Computed values

Crystal & Space group & Theory & Remark & Computed band gap [eV] & measured \\
\hline
Ba$_3$PtAs & P2$_1$/c, no. 14 & hybrid DFT (HSE06) & - & 0.00 & - \\
Ni$_2$Pd & Immm, no. 71 & hybrid DFT (HSE06) & - & 0.00 & - \\
MgBe$_2$S$_3$ & Cc, no. 9 & GW (G0W0@r2SCAN) & - & 4.95 & - \\
monoclinic K$_3$NaCr$_2$O$_8$ & - & hybrid DFT (HSE06) & - & 4.46 & - \\
HfFe$_6$Ge$_4$Si$_2$ & P6/mmm, no. 191 & DFT (r2SCAN) & - & 0.00 & - \\
Cr2Te3 & P-31c & hybrid DFT (HSE06) & - & 0.00 & - \\
Zr3GeO8 & I-42m & hybrid DFT (HSE06) & - & 5.72 & - \\
Ba2Cu2VF12 & P-1 & r2SCAN+U & - & 1.56 & - \\
K$_3$Ba$_2$NpSe$_6$ & C2/m, no. 12 & hybrid DFT (HSE06) & - & 1.03 & - \\
Ag$_2$Mn$_2$InS$_6$ & C2/m, no. 12 & hybrid DFT (HSE06) & - & 0.00 & - \\
Cr2VS4 & Pbam & hybrid DFT (HSE06) & - & 0.00 & - \\
SrAg$_2$NpBr$_8$ & P$\bar{1}$, no. 2 & hybrid DFT (HSE06) & - & 2.05 & - \\
Cs$_4$Mg$_3$CdF$_{12}$ & R$\bar{3}$m, no. 166 & hybrid DFT (HSE06) & - & 7.75 & - \\
Pd$_{15}$PtSn$_4$ & P4/mmm, no. 123 & DFT (r2SCAN) & - & 0.00 & - \\
Zn$_2$Ti$_2$SnO$_7$ & Cmcm, no. 63 & hybrid DFT (HSE06) & - & 3.52 & - \\
Li$_3$FeO$_2$F$_2$ & P2/c, no. 13 & hybrid DFT (HSE06) & - & 3.60 & - \\
K$_2$YAcSe$_4$ & P2/m, no. 10 & hybrid DFT (HSE06) & - & 2.94 & - \\
Mn$_3$S$_4$ & P$\bar{1}$, no. 2 & hybrid DFT (HSE06) & - & 0.77 & - \\
TiRhCuSn & F$\bar{4}$3m, no. 216 & hybrid DFT (HSE06) & - & 0.28 & - \\
MgMnSnS$_4$ & Imma, no. 74 & hybrid DFT (HSE06) & - & 0.59 & - \\
CaRhAlSi2 & I-4m2 & hybrid DFT (HSE06) & - & 0.00 & - \\
(NH$_4$)$_4$(CO$_3$)(HCO$_3$)$_2$·H$_2$O & Fmm2, no. 42 & hybrid DFT (HSE06) & - & 6.71 & - \\
BaGeReO$_6$ & P312, no. 149 & hybrid DFT (HSE06) & - & 1.99 & - \\
PbFePuO5 & C2/c & hybrid DFT (HSE06) & - & 2.63 & - \\
barium sulphide & P6$_3$/mmc, no. 194 & hybrid DFT (HSE06) & - & 2.84 & BaS (NaCl type, Fm-3m): band gap 3.81 eV (single crystal, 2 K, indirect, X conduction band to Gamma valence band) \\
Na$_3$CeTi$_2$Se$_6$ & C2/m, no. 12 & hybrid DFT (HSE06) & - & 1.64 & - \\
K$_3$YSi$_2$O$_7$ & P6$_3$/mmc, no. 194 & hybrid DFT (HSE06) & - & 5.18 & - \\
MgMnScS$_4$ & C2/c, no. 15 & hybrid DFT (HSE06) & - & 1.23 & - \\
Sc3TiCo2 & Cmcm & DFT (r2SCAN) & - & 0.00 & - \\
Sr$_5$GeBi$_2$ & Pnma, no. 62 & hybrid DFT (HSE06) & - & 0.58 & - \\
ScCoSn & Pnma, no. 62 & DFT (r2SCAN) & - & 0.00 & - \\
Er$_2$ZnS$_4$ & Pnma, no. 62 & DFT (r2SCAN) & 4f levels left out & 2.76 & - \\